First-principles data

With PBEsol, we obtain for Ga4Al2As3P3 (P3m1) a formation energy per atom of -0.40 eV/atom. Calculations on HfZr2TiN4 (hafnium zirconium titanium nitride) (C2) with r2SCAN+SOC (remark: doubtful: it includes the strain energy of another functional's geometry) yield a formation energy per atom of -1.90 eV/atom. Calculations on TaRh2 (Cmmm) with PBEsol yield a formation energy per atom of -0.60 eV/atom. Calculations on BaAl4Se7 (C2/c) with MACE-MPA-0 (machine-learned potential) yield a formation energy per atom of -1.07 eV/atom. With SevenNet-0 (machine-learned potential), we obtain for intermetallic Pt2FeNi (Imm2) a formation energy per atom of -0.12 eV/atom. Calculations on TiFeAs (titanium iron arsenide) (P-62m) with RPA@r2SCAN (remark: doubtful: it includes the strain energy of another functional's geometry) yield a formation energy per atom of -0.67 eV/atom. With PET-OMAD-S (machine-learned potential), we obtain for Ga4As3Sb (P-4m2) a formation energy per atom of -0.25 eV/atom. With PBEsol, we obtain for LaV2B2 (lanthanum vanadium boride) (I4/mmm) a formation energy per atom of -0.13 eV/atom. With PET-OMat-S (machine-learned potential), we obtain for LuCo2In (Pmma) a formation energy per atom of -0.25 eV/atom. Calculations on HfS3Se5Zr3 (Cm) with PET-OMat-S+D3(BJ) (machine-learned potential) yield a formation energy per atom of -1.47 eV/atom. With r2SCAN, we obtain for Ag2HgSiSe2Te2 (Cm) (Cm order with 58% unlike pairs) a formation energy per atom of -0.22 eV/atom. With RPA@r2SCAN, we obtain for YTi2Co2 (I4/mmm) (remark: doubtful: it includes the strain energy of another functional's geometry) a formation energy per atom of -0.20 eV/atom. With MACE-MPA-0 (machine-learned potential), we obtain for Cu2GeO4Pb (I222) a formation energy per atom of -1.12 eV/atom. With SevenNet-0 (machine-learned potential), we obtain for intermetallic V5Cr4 (I4/mmm) a formation energy per atom of -0.11 eV/atom. With MS-B86bl, we obtain for Sr3Ca3As4N2 (P-62m) a formation energy per atom of -0.72 eV/atom. Calculations on intermetallic Mg4Pt2PdAu (R-3m) with LDA yield a formation energy per atom of -0.76 eV/atom. With TM, we obtain for CaOsPtSi2 (calcium osmium platinum silicide) (I-4m2) a formation energy per atom of -0.77 eV/atom. Calculations on Pd5Mn (Cmmm) with PET-OMat-S (machine-learned potential) yield a formation energy per atom of -0.18 eV/atom. With PBEsol+D3(BJ), we obtain for intermetallic Cu7Au (P-6m2) (remark: doubtful: it includes the strain energy of another functional's geometry) a formation energy per atom of 0.03 eV/atom. Calculations on intermetallic Hf4Zn2Ga5 (P2/m) with r2SCAN+SOC (remark: doubtful: it includes the strain energy of another functional's geometry) yield a formation energy per atom of -0.40 eV/atom. Calculations on intermetallic HoCo3Cu2 (P6/mmm) with MACE-MPA-0 (machine-learned potential) yield a formation energy per atom of -0.11 eV/atom. Calculations on ReS7TeW3 (P3m1) with PET-OMat-S (machine-learned potential) (remark: doubtful: it includes the strain energy of another functional's geometry) yield a formation energy per atom of -0.55 eV/atom. Calculations on intermetallic Fe2PtCu8 (C2/m) with TM (remark: doubtful: it includes the strain energy of another functional's geometry) yield a formation energy per atom of 0.04 eV/atom. Calculations on intermetallic Sc2MnIr3 (P-3m1) with PET-OMat-S (machine-learned potential) yield a formation energy per atom of -0.71 eV/atom.